* Zr2Ti2NbN5 (R3m): r2SCAN density of states within about 0.4 eV of the Fermi energy 0.390 states/eV per atom
* BaAl2Te4(101) surface (P4/nbm), film thickness 10.5 Å: N12 (remark: doubtful: it includes the strain energy of another functional's geometry) specific surface energy 0.38 J m-2
* Mg2VI6 (P-31m), I(Mg)^{×}, 27-atom cell, chemical potentials of the pure elements: r2SCAN+D3(BJ) (remark: doubtful) ΔEf 5.29 eV
* VRuCoNi (Pmmm), v(Ni)^{×}, 32 atoms per supercell: r2SCAN (remark: doubtful) density of states within about 0.4 eV of the Fermi energy 0.662 states/eV per atom, spin polarization near the Fermi level -32.64 %, net spin magnetisation per cell 11.57 μ_B, largest atomic spin magnetic moment 1.700 μ_B
* Mg3Y3AgCuZn (P3), Sn(Zn), substituted fraction x = 1/6: HSE06 density of states within about 0.4 eV of the Fermi energy 0.650 states/eV per atom
* Cu2Ge3O8 (C2/m): mBEEF (remark: not the ground state) electron band mass 4.03 mₑ
* RuRhZnSn(110) surface (F-43m), film thickness 6.5 Å: SOGGA electron work function 4.66 eV
* BeZn3Te4 (I-42m), (100) surface, 8.9 Å film: HSE06 ⟨dNN⟩ 2.476 Å, slab thickness between the outermost nuclei 9.579 Å, minimum interatomic distance 2.378 Å
* Ta2Au (Fmmm): PBEsol cell volume per atom 17.2 Å^3/atom
* HfZrSSe3 (Cm): LDA theoretical band gap 0.40 eV
* caesium lead triiodide(100) surface (Cmcm), film thickness 9.4 Å: r2SCAN conduction band minimum below the vacuum level 3.12 eV
* Pb3SnSe4 (I4/mmm), V(Se)^{×} (next to 5 Pb and 1 Sn), 32-atom cell, chemical potentials of the pure elements: r2SCAN+rVV10 ΔEf 2.48 eV
* In4NP3(11-20) surface (P3m1), film thickness 6.0 Å: r2SCAN ionization potential (IP) 5.40 eV
* TiMo7 (P4/mmm), V(Ti)^{×}, 32-atom simulation cell, Mo-rich chemical potentials: r2SCAN ΔEf 3.56 eV
* SnZnGe2O6 (R3), F(i)^{×}, 40 atoms per supercell: LAK density of states within about 0.4 eV of the Fermi energy 0.041 states/eV per atom
* Cu2SiSeTe2(110) surface (Cmc21), film thickness 12.1 Å: r2SCAN conduction band minimum below the vacuum level 4.65 eV
* Ba4Ca2SnGeTe8 (C2/m): rSCAN (remark: doubtful: it includes the strain energy of another functional's geometry) ΔH_mix relative to Ba2CaSnTe4 (P2/m) and Ba2CaGeTe4 (P2/m) 1.971 meV per atom
* Ta2MoSi2C5 (P3m1), Ga(Si) (site 1 of 2), substituted fraction x = 1/8: r2SCAN+SOC density of states within about 0.4 eV of the Fermi energy 0.386 states/eV per atom
* SiSSe (C2/m), As(S), x_As = 10%: optB86b-vdW net spin magnetisation per cell 1 μ_B, largest atomic spin magnetic moment 0.333 μ_B
* Mg2CdZnSe4 (Cm): LDA theoretical band gap 1.51 eV
* Y2ScInN4(100) surface (Pmm2), film thickness 11.9 Å: PBEsol specific surface energy 1.00 J m-2
* CdHg6Te7 (R3m), Hg(i)^{×}, 42-atom cell, chemical potentials of the pure elements: HSE06 (remark: doubtful: it includes the strain energy of another functional's geometry) ΔEf 1.63 eV
* B4PAs2Sb (Pmm2), N(P), substituted fraction x = 1/8: PET-MAD-S 1.6 (machine-learned potential) substitution energy 2.61 eV
* Rb2CoF4(001) surface (I4/mmm), film thickness 20.5 Å: MS0 (remark: doubtful: it includes the strain energy of another functional's geometry) specific surface energy 0.09 J m-2
* HgNO3I (Pnma), two-dimensional crystal, 2 layers thick: LDA conduction band minimum below the vacuum level 4.42 eV
* 4H-stannic sulfide (P63mc), Hf(Sn), x_Hf = 25%: r2SCAN+rVV10 (remark: doubtful) lattice parameter c 11.94 Å
* MgVI4 (P2/m), two-dimensional crystal, 2 layers thick: r2SCAN+D3(BJ) (remark: doubtful) electron band mass 1.38 mₑ
* La8SbP3Te4 (R-3m), V(La)^{×} (next to 2 P, 1 Sb and 3 Te), 32 atoms per supercell: r2SCAN+SOC density of states within about 0.4 eV of the Fermi energy 0.363 states/eV per atom
* Sc2Sb2Se3Te3 (Cm), sheet, 1 layer: r2SCAN+D3(BJ) (remark: doubtful) ionization potential (IP) 5.05 eV
* Sc6Ru4CuAu (I4/mmm): LAK density of states within about 0.4 eV of the Fermi energy 0.443 states/eV per atom
* Mg2Al3B10 (P6/mmm), Ag(Mg), x_Ag = 25%: HSE06 density of states within about 0.4 eV of the Fermi energy 0.089 states/eV per atom
* Ta10W(001) surface (C2/m), film thickness 12.3 Å: r2SCAN+D3(BJ)-ATM electron work function 3.93 eV